Computed values

compound; space group; system; method; remark; pair binding energy (negative = bound) [eV]
Si27PC4; P1; large pair separation; GFN1-xTB (tight binding); doubtful: it includes the strain energy of another functional's geometry; 0.361
PbAl11Ru2; P1; intermediate pair; DFT (PBEsol); doubtful: the reference from which the result counts may be unsound; -0.182
Al3Co5ZnSi6; C2/m; short dopant–dopant distance; HSE06 hybrid DFT; doubtful: it includes the strain energy of another functional's geometry; 1.391
Hg2B23P10As10Sb5; C2; large pair separation; HSE06 hybrid DFT; doubtful: it includes the strain energy of another functional's geometry; -0.753
ordered In3Se3.5S0.5; C2/m; short dopant–dopant distance; BEEF-vdW; doubtful: it includes the strain energy of another functional's geometry; -0.019
Ca2Hf2Ge2O9Cl; P1; middle pair; PET-MAD-S 1.6 (machine-learned potential); -; 0.035
Mg7InCu2Ga2; I222; close pair; DFT (PBEsol); doubtful; 0.158
Hg6Cd9Te2Se13; Cm; large pair separation; HSEsol; doubtful: it includes the strain energy of another functional's geometry; -0.142
CdTa5S12; P-62m; short dopant–dopant distance; r2SCAN+D3(BJ); doubtful: the cells may differ in a second way, such as a distortion that only some of them made, so their differences needn't come from the stated change; 0.667
MoHf10Ge5; Amm2; large pair separation; HSE06 hybrid DFT; doubtful: it includes the strain energy of another functional's geometry; 0.430
SnGa5P2As2Sb2; Cm; intermediate pair; DFT (PBEsol); doubtful; -0.018
Al7Ti8Ge; Imma; large pair separation; SOGGA; doubtful: it includes the strain energy of another functional's geometry; 0.048
GaCo12Zr2Si6; P1; intermediate pair; MACE-MPA-0 (machine-learned potential); -; 0.605
Ta3Mo3S5NSe6; -; sheet, close pair; SevenNet-l3i5 (machine-learned potential); doubtful: the cells may differ in a second way, such as a distortion that only some of them made, so their differences needn't come from the stated change; -0.661
AuMg7C12; P1; intermediate pair; r2SCAN+rVV10; -; -0.586
ReFe9Ge8; Cmmm; short dopant–dopant distance; HSE06 hybrid DFT; doubtful: it includes the strain energy of another functional's geometry; -0.875
Mg4FePt5Pd4; Cm; middle pair; EAM (force field); -; -0.437
Al28In7As12S2Sb21; P1; intermediate pair; DFT (PBEsol); -; 0.059
ReGe5N6O3; P1; short dopant–dopant distance; PBE0; doubtful: it includes the strain energy of another functional's geometry; -0.958
Au2SiSb5Se6; P1; intermediate pair; DFT (PBEsol); doubtful: the reference from which the result counts may be unsound; 0.059
Ag3Ni6NbTi5; Cm; large pair separation; OFR2; doubtful: it includes the strain energy of another functional's geometry; -0.003
Co6Ta3AsP5; C2/m; short dopant–dopant distance; r2SCAN+rVV10; doubtful: it includes the strain energy of another functional's geometry; -0.027
Ga6In2AsSe7; P1; short dopant–dopant distance; r2SCAN+D3(BJ); doubtful: the reference from which the result counts may be unsound; -0.610
Rb3K3Pd3SiC5; P31m; middle pair; DFT (PBEsol); doubtful; 1.029